crystal; system; functional; remark; result
polar orthorhombic (Pca21) ZrO2 with Ga on 6.25% of the cation sites and compensating vacancies on 1.56% of the O sites; (111) film at -1% biaxial strain, one quasi-random Zr30Ga2O63 cell, single domain, axis 1 the long one and 3 along the polarization as counted from fluorite; r2SCAN; "not checked against measurements; the polar phase is strongly distorted; functionals disagree widely"; piezoelectric constant d33,f of a clamped film (along its normal) -9.16 pm/V
the gas-phase reaction Sn(iPr)(NMe2)3 + NH3 → Sn(NH2)(NMe2)3 + C3H8; -; transition-state theory on PBE0-D3(BJ); "not checked against measurements; the barrier from the reactants' complex may be much higher"; "log10 of the rate per molecule in s⁻¹ under 100 Pa of the co-reactant (200 °C) -15.3; log10 of the rate per molecule in s⁻¹ under 100 Pa of the co-reactant (300 °C) -12.1; log10 of the rate per molecule in s⁻¹ under 100 Pa of the co-reactant (400 °C) -9.9"